DFT results

Mg diffusion along the Σ19 (331)[1-10] symmetric tilt grain boundary in fcc Al was studied in r2SCAN (remark: this method missed its lab check; may depend on the cell's width), where its E_m^[11̄0] (Mg interstitial/interstitialcy) equals 0.97 eV and its E_m^[116̄] (Mg interstitial/interstitialcy) equals 1.25 eV. the arsenic vacancy with 2 added fluorine atoms near the interface of Al₂O₃ on As-terminated GaAs(001) (0.7 Å into the GaAs from interface 1, the upper As-terminated (001) face of GaAs against Al2O3) was studied in TASK (remark: one site in one model; shallow levels aren't counted; includes a wider rearrangement of the stack; the defect moves or rebonds away from this site), where its q(E_F = E_VBM), GaAs equals 1 e and its charge state with the lowest formation energy for E_F at the CBM of GaAs equals -1 e.